{"formula": "alpha-cristobalite SiO2 (101) surface carrying 4.9 × 10¹⁴ single silanols/cm²", "case": "band of the bend of OH bonded to Si (mixed with the motion of the slab's own bonds; Si-O stretch of OH bonded to Si; the lower in wavenumber of 2 such; 2 modes per cell) at the reacting site after the step O-H* + HfCl4 → O-HfCl3* + HCl, 1.6 nm² cell", "xc": "rev-vdW-DF2", "remark": "such values missed their lab check in r2SCAN+rVV10; the product may have lower forms; less sure, as it couples to atoms that were held", "harmonic band position averaged over modes with intensities as weights [cm⁻¹]": 847}